First-principles data

| Compound | Space group | Case | Method | Result | experimental value |
|---|---|---|---|---|---|
| CdSe | R3m | on the lattice of CdS | r2SCAN | average electronic part of the relative permittivity 6.273; n∞ (orientational average) 2.505 | unstrained CdSe (phase not stated): electronic permittivity = 6.2 (optical frequency), refractive index = 2.55 (below the gap) |
| K2BaSnI6 | R3 | - | PBEsol | average electronic part of the relative permittivity 4.001; n∞ (orientational average) 2.000; birefringence Δn (ne − no) 0.007 | - |
| monoclinic CdSnSiO₅ | C2/c, no. 15 | -2.4% uniaxial strain along [001] | AK13 | average electronic part of the relative permittivity 3.233; n∞ (orientational average) 1.798 | - |
| tetragonal KHI₂ | I4/mcm, no. 140 | - | r2SCAN+D3(BJ)-ATM | average electronic part of the relative permittivity 3.414; n∞ (orientational average) 1.848; birefringence Δn (ne − no) -0.271 | - |